{"compound": "cubic ZrO2(110) on In2O3(110)", "method": "r2SCAN+rVV10 with HSE06 band edges", "valence offset (film less substrate) [eV]": 0.34, "conduction offset (film less substrate) [eV]": 2.73}
{"compound": "Nb2AlC(0001)/BaWO4(101) junction", "method": "r2SCAN+rVV10", "remark": "this method failed a lab check: work of separation", "work of separation [J/m²]": 1.05}